PBE predicts that ZnAl2S2Se2 [Cmm2] (remark: without LO-TO splitting) has a maximum zone-center phonon frequency (no LO-TO splitting) of 432 cm⁻¹. r2SCAN predicts that PtAu [P-6m2] has an average volume per atom of 17 Å3/atom. PBEsol predicts that Ba2Hf2P3Br3 [P-6m2] has an average volume per atom of 26 Å3/atom. r2SCAN+rVV10 predicts that AlBN2 [Pmm2] has a hole conductivity effective mass (directional harmonic mean) of 1.653 m_0. PET-OMat-S (machine-learned potential) predicts that Hf2VNiSi4 [Pm] has a minimum optical phonon frequency ω_min at the Γ point (imaginary modes negative) of 85.45 cm⁻¹. HSE06@PBE predicts that a 2D slab of SrBiS2F has a CBM depth below vacuum of 4.2 eV. AM05 gives TaMnMoP3 [R3] a net magnetization of 0.1 μ_B/atom. PBE predicts that La2PtAlGe2 [Imm2] has a theoretical energy gap of 0.0 eV.